We ran vdW-DF-C09 on the (110) facet of Rh8Cr in No. 139 (d_slab = 11.3 Å) (remark: doubtful: it includes the strain energy of another functional's geometry) and found that its surface energy is 2.98 J/m².

We ran DFT-LDA on a neutral selenium self-interstitial (Se_i) in Zn2Cd5S6Se in No. 160 (42-atom supercell, referenced to the pure elements) (remark: doubtful: it includes the strain energy of another functional's geometry) and found that its formation energy is 1.56 eV.